First-principles data

formula; system; method; remark; F 1s BE shift (reference: F attached to C in CF3COOH vapor) [eV]; F 1s binding-energy shift excluding final-state relaxation, relative to F bound to C in gaseous CF3COOH [eV]; final-state contribution to the F 1s core-level shift relative to F bonded to C in gas-phase CF3COOH [eV]
clean monoclinic ZrO2(-111) surface; "F atom (in C2F3O2; bonded to C; one of 3 alike) of reacted CF3COOH (split into C2F3O2 (on Zr) and H (on O)), coverage 0.75 per nm²"; r2SCAN ΔSCF on r2SCAN+rVV10 geometries; "not checked against measurements; other products may be lower"; -1.55; -0.47; -1.08